First-principles data

[r²SCAN] doubly H-occupied O vacancy in amorphous InGaZnO4 (remark: a learned potential made the glass; not checked against measurements): standard deviation over sites of the reaction energy per H for filling the vacancy from H2 gas, charge state 0 empty and 0 filled, Fermi level at the CBM = 0.16 eV, standard deviation over sites of the reaction energy per H for filling the vacancy from H2 gas, charge state +2 empty and 0 filled, Fermi level at the CBM = 0.24 eV